Simulation summary

CsGeSb (#156) | PBEsol | heat of formation: -0.26 eV per atom